## CoSi [P213], randomly placed Si vacancies, 6.2 per 100 lattice sites, or 12% of the Si sites, begun with parallel moments
r2SCAN on PBEsol geometries results
remark: not fully relaxed; this functional tends to overestimate metals' moments
mean absolute local magnetic moment: 0.33 μB
largest local magnetic moment magnitude: 1.54 μB